Simulation summary

monoclinic hafnium oxide, Ti atom occupying a Hf lattice site (TiHf), charge -2, spin 1, about C1 symmetry, nucleus: O with 3 Hf at 2.09 to 2.18 Å and 1 Ti at 2.29 Å, 2.29 Å from the atom with the most spin by r2SCAN on HSE06 geometries → nuclear quadrupole coupling constant of ¹⁷O -0.68 MHz, local spin population from Voronoi analysis 0.029 electrons
tungsten (W) (No. 229), Cu_W at the 1/2⟨111⟩ screw dislocation, dislocation with b = 1/2⟨111⟩ lying along ⟨111⟩, defect–image distance 8.2 Å along the line by PBEsol → distance between Cu and its closest neighboring atom in the bulk 2.73 angstrom, Löwdin charge of Cu in the bulk 0.65 e